First-principles data

## Sn in place of one Mo atom 0.1 Å below the Mo/Si-terminated tetragonal MoSi2(110) surface, Sn relaxes off the site
BEEF-vdW on rescaled rev-vdW-DF2 geometries results
remark: the same calculation in rev-vdW-DF2 missed its lab check on pure metals
substitutional defect formation energy with chemical potentials from solid α-Sn and solid Mo: 1.42 eV
solute segregation energy (zero at the corresponding site 4.6 Å deep, negative where this site is more stable): -4.33 eV

## Be on Cu's site in amorphous Cu50Ta50, mean over sites
PBEsol on r²SCAN geometries results
remark: not checked against measurements; a learned potential made the glass; only 2 sites gave a value
substitution energy with bulk Be and bulk Cu as reference states: -0.14 eV

## single Ga-for-Si substitution 5.4 Å under the terminating Sc plane of ScSi(010), lattice constants c < a < b
rev-vdW-DF2 results
remark: this method missed its lab check on pure metals
E_form(Ga_Si) with respect to GaH3(g) − 3/2 H2(g) and solid Si: -1.09 eV

## Zr substituting for one Si atom at a depth of 4.9 Å in Ni/Si-terminated NiSi(111), axis convention b < a < c
r²SCAN+rVV10 on rescaled rev-vdW-DF2 geometries results
remark: the same calculation in rev-vdW-DF2 missed its lab check on pure metals
E_sub (Zr replacing Si, solid Zr and Si as references): 0.67 eV

## Ir in place of one Mo atom in the top plane of the Mo(100) surface
r²SCAN+rVV10 on rescaled rev-vdW-DF2 geometries results
remark: the same calculation in rev-vdW-DF2 missed its lab check on pure metals
E_sub (Ir replacing Mo, solid Ir and Mo as references): -0.99 eV
solute segregation energy (zero at the corresponding site 4.6 Å deep, negative where this site is more stable): -1.04 eV

## one Co atom filling a monovacancy 2.1 Å beneath the Cu(111) surface
BEEF-vdW on rescaled rev-vdW-DF2 geometries results
remark: the same calculation in rev-vdW-DF2 missed its lab check on pure metals; its moment differs between functionals, so its structure may too; a lower magnetic state may have been missed
substitutional defect formation energy E_f (μ_Co from ferromagnetic bulk Co, μ_Cu from bulk Cu): 0.66 eV

## I substituted for one Ti atom 4.2 Å below the TiN(100) surface
r²SCAN+rVV10 on rescaled rev-vdW-DF2 geometries results
remark: the same calculation in rev-vdW-DF2 missed its lab check on pure metals
substitution energy of I for Ti (I referenced to gas-phase HI minus ½ H2, Ti to solid Ti): 11.99 eV

## single Rh-for-Mo substitution 4.1 Å under the terminating Si plane of Mo3Si(110)
BEEF-vdW on rescaled rev-vdW-DF2 geometries results
remark: the same calculation in rev-vdW-DF2 missed its lab check on pure metals
E_sub (Rh replacing Mo, solid Rh and Mo as references): 0.58 eV

## one Sc atom filling a monovacancy 4.6 Å beneath the Nb(110) surface
rev-vdW-DF2 results
remark: this method missed its lab check on pure metals
E_sub (Sc replacing Nb, solid Sc and Nb as references): 0.60 eV

## one Ga atom filling a monovacancy 4.5 Å beneath the Ti(0001) surface
rev-vdW-DF2 results
remark: this method missed its lab check on pure metals; magnetic, but relaxed without spin
E_form(Ga_Ti) with respect to GaH3(g) − 3/2 H2(g) and solid Ti: -2.72 eV

## Hf substituting for Nb in amorphous Ni60Nb40, unweighted average over sites
r²SCAN results
remark: not checked against measurements; a learned potential made the glass; only 2 sites gave a value
substitution energy with bulk Hf and bulk Nb as reference states: -0.50 eV

## Li substituting for Ti in amorphous Ti35Al15N50, unweighted average over sites
r²SCAN results
remark: not checked against measurements; a learned potential made the glass
substitution energy with bulk Li and bulk Ti as reference states: 0.88 eV

## Ag in place of one Ni atom 5.2 Å below the ferromagnetic Ni(100) surface
rev-vdW-DF2 results
remark: this method missed its lab check on pure metals
substitution energy of Ag for Ni relative to solid Ag and ferromagnetic bulk Ni: 1.10 eV

## substitutional Zr (Si site, 4.2 Å deep) in Si-terminated RhSi(011) (MnP prototype), axis convention b < a < c
RPBE on rescaled rev-vdW-DF2 geometries results
remark: the same calculation in rev-vdW-DF2 missed its lab check on pure metals; a whole plane shifted sideways, so it may depend on the slab's size
E_sub (Zr replacing Si, solid Zr and Si as references): 1.33 eV

## one scandium atom incorporated substitutionally on the silicon sublattice of TiSi2 (C54 phase) 2.8 Å below the Si/Ti-terminated (131) surface, axes chosen so that a < b < c
rev-vdW-DF2 results
remark: this method missed its lab check on pure metals
E_sub (Sc replacing Si, solid Sc and Si as references): 0.88 eV
solute segregation energy (zero at the corresponding site 4.6 Å deep, negative where this site is more stable): -0.08 eV

## B on Ni's site in amorphous Ni60Nb40, mean over sites
r²SCAN results
remark: not checked against measurements; a learned potential made the glass; only 2 sites gave a value
substitution energy with bulk B and bulk Ni as reference states: -0.21 eV